Computed values

With r²SCAN+rVV10, we obtain for one Ar atom in a-SiO2 (1 OH per 6 Si, Si36O75H6 supercell) (diffusion bottleneck in a single cell, its center 0.73 Å from the closest atom of the guest-free glass, closest contact d(Ar–H) = 2.52 Å) (remark: the glass is a bond-switching model) a jump length across the barrier of 5.9 angstrom, a max net atomic shift over the hop (glass atoms only) of 1.5 angstrom, an Em of that single hop from its higher-energy site (coarser settings) of 0.75 eV and a single-jump Ea from the more stable side (coarser settings) of 1.03 eV.

Calculations on one Xe atom in low-k organosilicate glass (SiCOH) with a 1:1 CH3:Si ratio (Si22C22O33H66 supercell) (diffusion bottleneck in a single cell, its center 0.87 Å from the closest atom of the guest-free glass, closest contact d(Xe–H) = 2.90 Å) with r²SCAN+rVV10 (remark: the glass is a bond-switching model; a lower path may be missing) yield a jump length across the barrier of 5.1 angstrom, a max net atomic shift over the hop (glass atoms only) of 3.8 angstrom, an Em of that single hop from its higher-energy site (coarser settings) of 0.22 eV and a single-jump Ea from the more stable side (coarser settings) of 0.57 eV.

With r²SCAN+rVV10, we obtain for one HCl molecule in fluorosilicate glass (SiOF) with 7% F (modelled as Si36F8O68) (at one cell's bottleneck, in a ring of 11 Si and 11 O atoms, centred 2.2 Å from the nearest atom of the undisturbed glass, closest contact H to F 2.31 Å) (remark: the glass is a bond-switching model) a jump length across the barrier of 6.7 angstrom, a max net atomic shift over the hop (glass atoms only) of 0.5 angstrom, an Em of that single hop from its higher-energy site (coarser settings) of 0.49 eV and a single-jump Ea from the more stable side (coarser settings) of 1.00 eV.

With r²SCAN+rVV10, we obtain for one He atom in organosilicate glass (SiCOH) with two methyl groups to three Si (modelled as Si27C18O45H54) (at one cell's bottleneck, centred 1.88 Å from the nearest atom of the undisturbed glass, closest contact He to H 2.03 Å) (remark: the glass is a bond-switching model) a jump length across the barrier of 5.1 angstrom, a max net atomic shift over the hop (glass atoms only) of 0.1 angstrom, an Em of that single hop from its higher-energy site (coarser settings) of 0.17 eV and a single-jump Ea from the more stable side (coarser settings) of 0.20 eV.

Calculations on one Kr atom in amorphous HfSiO4 network (at one supercell's bottleneck, ringed by 1 Hf, 5 Si and 6 O atoms and centred 1.86 Å from the nearest atom of the empty host, with a closest Kr–O contact of 2.58 Å) with r²SCAN+rVV10 (remark: a learned potential made the glass) yield a jump length across the barrier of 3.9 angstrom, a max net atomic shift over the hop (glass atoms only) of 0.6 angstrom, an Em of that single hop from its higher-energy site (coarser settings) of 1.67 eV and a single-jump Ea from the more stable side (coarser settings) of 2.58 eV.

Calculations on one triplet O2 molecule in amorphous Si4O5N2 network (bottleneck site of one cell, centred 2.1 Å from the nearest atom of the original gas-free glass, encircled by 7 Si, 3 N and 4 O ring atoms, nearest contact oxygen to oxygen at 2.40 Å) with r²SCAN+rVV10 (remark: a learned potential made the glass; the search can miss sites where the gas takes an electron or reacts) yield a jump length across the barrier of 7.3 angstrom, a max net atomic shift over the hop (glass atoms only) of 0.1 angstrom, an Em of that single hop from its higher-energy site (coarser settings) of 1.47 eV and a single-jump Ea from the more stable side (coarser settings) of 1.86 eV.

Calculations on one H2 molecule in amorphous AlN (at one cell's bottleneck, in a ring of 4 Al and 4 N atoms, centred 1.72 Å from the nearest atom of the undisturbed glass, closest contact H to N 1.65 Å) with r²SCAN+rVV10 (remark: a learned potential made the glass; for the intact gas, which may also react with the glass) yield a jump length across the barrier of 5.3 angstrom, a max net atomic shift over the hop (glass atoms only) of 0.1 angstrom, an Em of that single hop from its higher-energy site (coarser settings) of 1.68 eV and a single-jump Ea from the more stable side (coarser settings) of 2.18 eV.

With r²SCAN+rVV10, we obtain for one NH3 molecule in borophosphosilicate glass with three B and two P to 14 Si (modelled as Si28B6P4O75) (at one cell's bottleneck, in a ring of 9 Si, 1 P and 10 O atoms, centred 2.12 Å from the nearest atom of the undisturbed glass, closest contact H to O 1.93 Å) (remark: the glass is a bond-switching model; a lower path may be missing) a jump length across the barrier of 3.4 angstrom, a max net atomic shift over the hop (glass atoms only) of 0.8 angstrom, an Em of that single hop from its higher-energy site (coarser settings) of 0.80 eV and a single-jump Ea from the more stable side (coarser settings) of 0.85 eV.

Calculations on one H2 molecule in a-SiCN:H with 39 at.% H (modeled as Si36N22C28H54) (at the bottleneck in one periodic cell, closest contact 2.22 Å between H of the gas and H of the glass, opening centred 2.03 Å from the nearest atom of the undisturbed structure) with r²SCAN+rVV10 (remark: the glass is a bond-switching model) yield a jump length across the barrier of 5.8 angstrom, a max net atomic shift over the hop (glass atoms only) of 0.1 angstrom, an Em of that single hop from its higher-energy site (coarser settings) of 0.13 eV and a single-jump Ea from the more stable side (coarser settings) of 0.15 eV.

With r²SCAN+rVV10, we obtain for one H2 molecule in low-density amorphous SiO2 network (at one supercell's bottleneck, ringed by 9 Si and 9 O atoms and centred 2.32 Å from the nearest atom of the empty host, with a closest H–O contact of 2.15 Å) (remark: the glass is a bond-switching model) a jump length across the barrier of 3.4 angstrom, a max net atomic shift over the hop (glass atoms only) of 0.1 angstrom, an Em of that single hop from its higher-energy site (coarser settings) of 0.20 eV and a single-jump Ea from the more stable side (coarser settings) of 0.24 eV.

With r²SCAN+rVV10, we obtain for one Kr atom in H-free amorphous silicon oxycarbide with 9 at.% C (Si42C10O64 model) (at one supercell's bottleneck, ringed by 7 Si and 7 O atoms and centred 2.28 Å from the nearest atom of the empty host, with a closest Kr–O contact of 2.65 Å) (remark: the glass is a bond-switching model) a jump length across the barrier of 8.4 angstrom, a max net atomic shift over the hop (glass atoms only) of 0.3 angstrom, an Em of that single hop from its higher-energy site (coarser settings) of 1.42 eV and a single-jump Ea from the more stable side (coarser settings) of 1.91 eV.

With r²SCAN+rVV10, we obtain for one He atom in non-crystalline sp² BN (at one supercell's bottleneck, ringed by 6 B and 6 N atoms and centred 1.81 Å from the nearest atom of the empty host, with a closest He–N contact of 2.02 Å) (remark: the glass is a bond-switching model) a jump length across the barrier of 5.2 angstrom, a max net atomic shift over the hop (glass atoms only) of 0.1 angstrom, an Em of that single hop from its higher-energy site (coarser settings) of 1.33 eV and a single-jump Ea from the more stable side (coarser settings) of 1.61 eV.

With r²SCAN+rVV10, we obtain for one Kr atom in amorphous hydrogenated silicon nitride (SiN:H) with 20 atomic percent hydrogen (simulation cell Si44N62H26) (bottleneck site of one supercell, within a ring formed by 8 Si and 8 N atoms, centred 1.32 Å from the closest atom of the undistorted network, shortest contact Kr···H = 2.33 Å) (remark: the glass is a bond-switching model) a jump length across the barrier of 4.6 angstrom, a max net atomic shift over the hop (glass atoms only) of 0.5 angstrom, an Em of that single hop from its higher-energy site (coarser settings) of 2.04 eV and a single-jump Ea from the more stable side (coarser settings) of 3.21 eV.

With r²SCAN+rVV10, we obtain for one N2 molecule in P-doped amorphous SiO2 (PSG) with eight Si atoms for every P atom (simulation cell Si32P4O74) (at one supercell's bottleneck, ringed by 11 Si, 1 P and 12 O atoms and centred 2.09 Å from the nearest atom of the empty host, with a closest N–O contact of 2.52 Å) (remark: the glass is a bond-switching model) a jump length across the barrier of 8.4 angstrom, a max net atomic shift over the hop (glass atoms only) of 0.1 angstrom, an Em of that single hop from its higher-energy site (coarser settings) of 1.11 eV and a single-jump Ea from the more stable side (coarser settings) of 1.15 eV.

Calculations on one NO molecule in amorphous SiC:H dielectric whose H atomic fraction is 42% (represented by Si40C44H60) (diffusion bottleneck in a single cell, its center 1.61 Å from the closest atom of the guest-free glass, closest contact d(N–H) = 1.92 Å) with r²SCAN+rVV10 (remark: the glass is a bond-switching model; the search can miss sites where the gas takes an electron or reacts; for the intact gas, which may also react with the glass) yield a jump length across the barrier of 4.1 angstrom, a max net atomic shift over the hop (glass atoms only) of 0.2 angstrom, an Em of that single hop from its higher-energy site (coarser settings) of 0.38 eV and a single-jump Ea from the more stable side (coarser settings) of 0.61 eV.

Calculations on one N2 molecule in amorphous ZrO2 network (at one supercell's bottleneck, ringed by 5 Zr and 5 O atoms and centred 1.2 Å from the nearest atom of the empty host, with a closest N–O contact of 2.25 Å) with r²SCAN+rVV10 (remark: a learned potential made the glass; bonds of the glass change; for the intact gas, which may also react with the glass; a lower path may be missing) yield a jump length across the barrier of 3.4 angstrom, a max net atomic shift over the hop (glass atoms only) of 1.5 angstrom, an Em of that single hop from its higher-energy site (coarser settings) of 1.05 eV and a single-jump Ea from the more stable side (coarser settings) of 2.33 eV.